Simulation summary

hydrogen interstitial (H_i) in a-In-Sn-Zn-O with In:Sn:Zn = 4:1:1, sample mean | HISS + transition-state theory with r2SCAN prefactors (remark: a learned potential made the glass; the activation energy is too high, to judge by measurements on In-Ga-Zn oxides) | log₁₀(D / cm² s⁻¹) in charge state +1 at 100 °C: -19.3 | log₁₀(D / cm² s⁻¹) in charge state +1 at 200 °C: -15.4 | log₁₀(D / cm² s⁻¹) in charge state +1 at 300 °C: -12.9 | log₁₀(D / cm² s⁻¹) in charge state +1 at 400 °C: -11.1
a-InGaZnO (In:Ga:Zn = 3:1:2), O atom (bonded to 3 In and 1 Ga; to 2 In and 1 Ga without the defect; 2.79 Å from the defect) at interstitial H (charge -1; as a hydroxyl; nearest metals Ga at 2.3 Å, Zn at 2.5 Å, In at 2.6 Å, In at 2.8 Å and Zn at 2.8 Å) | DFT-r2SCAN (remark: not checked against measurements; a learned potential made the glass; it may ionize in a larger cell; metals trap two of the electrons, and in HSE06 such forms are almost never as stable as charge +1; without the cell's charged background, about 0.2 eV higher per unit of positive charge; with the core hole its sign may differ) | O 1s binding energy shift without final-state effects, relative to the O average in the defect-free film: 0.14 eV | initial-state O 1s core-level binding energy shift relative to the same atom in the defect-free structure: 0.17 eV
Mg-doped, O-deficient tetragonal Hf0.75Zr0.25O2 (P42/nmc) with Mg on 3.12% of cation sites and compensating vacancies on 1.56% of O sites, zero external stress, random alloy modelled by one Hf23Zr8MgO63 SQS | r2SCAN+rVV10 | O effective coordination number: 3.3 | mean bond length around O: 2.140 angstrom
wurtzite AlN [P63mc], Ga on Al's site next to Zn on Al's site, charge 0, spin 1/2, about Cs symmetry | r2SCAN on HSE06 geometries | total spin-up minus spin-down population of the Al atoms: 0.00 electrons | total spin-up minus spin-down population of the Ga atoms: 0.00 electrons | total spin-up minus spin-down population of the N atoms: 0.94 electrons | total spin-up minus spin-down population of the Zn atoms: 0.06 electrons
gas-phase ion-pair formation e⁻ + Pd(OH)(Me-amd) → Pd(Me-amd)⁺ + OH⁻ + e⁻, Me-amd: N,N'-dimethylacetamidinato | r2SCAN-D4//ωB97X-D3(BJ) (remark: not checked against measurements) | thermochemical threshold at 0 K: 7.99 eV
Al3Zr [I4/mmm], free-standing 1.15 nm diameter [100] nanowire, D023 structure, 24 atoms per repeat, as Al18Zr6, 300 K, current along the wire | DFT-r2SCAN (remark: not checked against measurements; magnetic here, unlike the bulk, perhaps spuriously; functionals differ widely on its moments; another spin state competes) | conductance in the ballistic limit (Fermi energy shifted by -0.2 eV): 3.70 G₀ | conductance in the ballistic limit (Fermi energy shifted by -0.1 eV): 2.96 G₀ | conductance in the ballistic limit (Fermi energy shifted by +0.1 eV): 4.07 G₀ | conductance in the ballistic limit (Fermi energy shifted by +0.2 eV): 4.76 G₀
alpha-quartz SiO2 [P3221], Al on Si's site next to Sn on Si's site, charge 0, spin 1/2, about C1 symmetry, nucleus: Al with 4 O at 1.69 to 1.82 Å, part of the defect, 1.82 Å from the atom with the most spin | DFT-HSE06 (remark: HSE06, which gave the structure, may spread the hole too far) | ²⁷Al quadrupolar coupling constant: 15.8 MHz | EFG asymmetry parameter η: 0.47 | ∫(ρ↑ − ρ↓) dV over the atom's Voronoi cell: -0.013 electrons | s contribution to the site's PAW-sphere spin magnetisation: -0.003 electrons | spin-up minus spin-down p occupation in the atom's PAW sphere: -0.007 electrons | d-projected spin magnetization within the atom's PAW sphere: -0.004 electrons
O_i defect in amorphous Ga-Zn oxide, cation ratio Ga:Zn = 1:5, at a site where it relaxes in charge state 0 to a peroxide ion, with O–Zn bonds of 2.02, 2.03 and 2.10 Å on one O and 1.96 and 2.16 Å on the other | DD-PBE0 (remark: a learned potential made the glass; not checked against measurements, and a related check on crystals missed; one site in one model; a lower form exists; includes a lasting rearrangement of the glass) | trap depth Ec − Et (2−/0): 1.48 eV | trap level Et − Ev (2−/0): 2.06 eV
pristine RuAl(110), ordered monolayer of the carboxylic acid C12H25NO2 (R-COOH → RCOO* + ½ H2, R = 11-aminoundecyl), surface density 3.99 molecules per nm², 1 in each cell | rev-vdW-DF2 (remark: this kind of calculation missed its lab check; r2SCAN+rVV10's magnetism here may be an artefact; such tilts were far too large) | tail-group tilt (from surface normal): 45 deg
CH3Cl adsorbate on Rh(100) | rev-vdW-DF2 | change in zero-point vibrational energy (ZPVE) upon adsorption: 0.02 eV | net QTAIM charge on the adsorbate: 0.07 e | change in work function due to adsorption of one adsorbate per 1.16 nm²: -0.70 eV | largest harmonic frequency of the adsorbed species: 3079 cm^-1
H-containing amorphous SiBCN (8 at.% H, simulated as Si28B24N54C8H10), reaction B-N + CH3OH → B-OCH3 + H-N of one molecule with one B-N bond, at one representative 1.51 Å bond, attacked B coordinated to 2 N and 1 C, leaving N coordinated to 1 B and 2 Si at 124° and 140° to that bond | r2SCAN+rVV10 (remark: barely checked against measurements; the glass is a bond-switching model; this glass's gap and easiest reactions may be those of defects; probably about 0.2 eV too low, to judge by coupled cluster on molecules; the attacked bond doesn't fully break) | transition state energy ETS (referenced to the free gas and pristine glass): 2.04 eV | transition-state energy above the molecule's lowest state beside the bond: 2.72 eV
gaseous Ni(Me-amd)Cl, Me-amd: N,N'-dimethylacetamidinate | r2SCAN-D4//ωB97X-D3(BJ) (remark: the singlet is spin-contaminated, so the true gap may be twice this) | ES − ET: 33.7 kJ mol⁻¹
zincite (zinc oxide), vacancy–In complex (V(O)–In(Zn)), lowest-energy structure taken separately for each charge | DFT-HSE06 (remark: not checked against measurements) | algebraically smallest eigenvalue of Pij, the elastic dipole tensor, in the +1 charge state with EF at the valence-band edge (positive if the crystal expands): 2.3 eV | intermediate principal value of the force dipole tensor (elastic dipole, positive for dilation of the crystal) in the +1 charge state, EF at the valence band top: 3.2 eV | elastic dipole tensor, max. principal value (q = +1, EF at VBM, > 0 for expansion): 3.5 eV
non-crystalline GeSe2, reaction Ge-Se + H2O → Ge-OH + H-Se of one molecule with one Ge-Se bond, for one 2.41 Å Ge–Se bond chosen for its low-energy transition state, attacked Ge coordinated by 4 Se, leaving Se by 2 Ge, Ge–Se–Ge angle 108° | r2SCAN on r2SCAN+rVV10 geometries (remark: the same calculation in r2SCAN+rVV10 missed its lab check on reaction energies; a learned potential made the glass) | reaction energy relative to the gas-phase molecule and the pristine glass (negative = exothermic): 0.05 eV
SiMe3(NMe2) adsorbed on bare tetragonal SrTiO3(001), TiO2-ended, 0.83 intact molecules per nm² | r2SCAN+rVV10 (remark: not checked against measurements; the real surface's reconstruction is left out; at best metastable, as a reacted form is lower in r2SCAN+rVV10) | adsorption energy, negative when adsorption is favourable: -1.61 eV
amorphous Si2N2O with surface concentrations [NH2] = 1.7 nm⁻², [OH] = 3.4 nm⁻² and [NH] = 3.4 nm⁻², etch step (*N)(*O)2Si(NH2) + HCl(g) → (*N)(*O)SiCl(NH2) + *OH (HCl breaking the Si-O back bond), attack on the 1.63 Å bond of the Si with pre-reaction bonds to O (1.63, 1.64 Å) and N (1.71, 1.72 Å), in a cell of 1.18 nm² | HSE06-D3(BJ)//r2SCAN+rVV10 (remark: one patch of a glass that a learned potential made; one site of one small amorphous model; the saddle covers only a later part of the step; the surface is metastable, as it has a lower form) | theoretical gap between the highest occupied and lowest unoccupied levels of the thin slab at the TS, including surface states: 5.32 eV